HSE06 run on orthorhombic Hg2BeTe3 in Cmc2_1, #36 finished: calculated E_g^dir = 1.16 eV, calculated E_g^SOC = 0.86 eV
HSE06 run on hexagonal SrAs2O6 in P6_3/mcm, #193 finished: calculated E_g^dir = 5.83 eV, calculated E_g^SOC = 5.57 eV
r²SCANh run on trigonal LuAgTe2 in P3m1, #156 finished: calculated E_g^dir = 2.65 eV, calculated E_g^SOC = 1.65 eV, crystallographic density D_x = 7.20 g/cm^3, E_hull (compound itself excluded from the hull) = 19 meV/atom [experiment: density = 8.06 g/cm³ (trigonal, CuScS2 type, X-ray)]
HSE06 run on rhombohedral Rb2Sn(OH)6 in R-3, #148 finished: calculated E_g^dir = 5.70 eV, calculated E_g^SOC = 5.69 eV
HSE06 run on tetragonal Na2InAlS4 in I-4, #82 finished: calculated E_g^dir = 3.79 eV
HSE06 run on Li2MgHfS4 in I-4m2 finished: calculated E_g^dir = 1.74 eV
HSE06+D3 run on RhTe6I3 in R-3c finished: calculated E_g^dir = 1.40 eV, crystallographic density D_x = 6.56 g/cm^3, E_hull (compound itself excluded from the hull) = -13 meV/atom
HSE06 run on kyawthuite (BiSbO4) in C2/c finished: calculated E_g^dir = 4.41 eV
HSE06 run on tetragonal KO3 in I4/mcm, #140 finished: calculated E_g^dir = 3.38 eV
HSE06 run on monoclinic ordered HfSe1.5S1.5 in Pm, #6 finished: calculated E_g^dir = 1.37 eV
HSE06 run on monoclinic Sc2GeTe4 in C2/m, #12 finished: calculated E_g^dir = 1.58 eV, calculated E_g^SOC = 1.23 eV
HSE06 run on Li2CeN2 in P-3m1 finished: calculated E_g^dir = 2.80 eV, calculated E_g^SOC = 2.69 eV
HSE06 run on trigonal Al4C2SeS in P3m1, #156 finished: calculated E_g^dir = 3.99 eV
HSE06 run on monoclinic ordered Bi2Te2.5S0.5 in Cm, #8 finished: calculated E_g^dir = 0.85 eV
HSE06 run on monoclinic Cu2ZnSiSe2S2 in C2, #5 finished: calculated E_g^dir = 2.06 eV, calculated E_g^SOC = 2.03 eV
HSE06 run on rhombohedral GdBN2 in R-3c, #167 finished: calculated E_g^dir = 3.41 eV, calculated E_g^SOC = 3.38 eV
HSE06 run on tetragonal Tl2HgSnTe4 in I-42m, #121 finished: calculated E_g^dir = 1.01 eV
HSE06 run on monoclinic Tm2CO in C2/c, #15 (remark: 4f levels left out) finished: calculated E_g^dir = 0.13 eV
HSE06 run on CdTe finished: calculated E_g^dir = 1.57 eV, calculated E_g^SOC = 1.27 eV [experiment: band gap = 1.5 eV (bulk), band gap = 1.5 eV (sphalerite, at Γ)]
HSE06 run on monoclinic Bi6TiO8(PO4)2 in C2, #5 finished: calculated E_g^dir = 4.18 eV, calculated E_g^SOC = 3.88 eV, crystallographic density D_x = 7.66 g/cm^3, E_hull (compound itself excluded from the hull) = -12 meV/atom
HSE06 run on ScAl2CON in R-3m finished: calculated E_g^dir = 1.98 eV, crystallographic density D_x = 3.52 g/cm^3, E_hull (compound itself excluded from the hull) = 21 meV/atom
HSE06 run on tetragonal ordered Mg0.2Hg0.8Se in I-4, #82 finished: calculated E_g^dir = 0.59 eV
HSE06 run on rhombohedral BaGe7P12 in R-3, #148 finished: calculated E_g^dir = 1.73 eV
HSE06 run on NaYMgMoO6 in P21 finished: calculated E_g^dir = 4.12 eV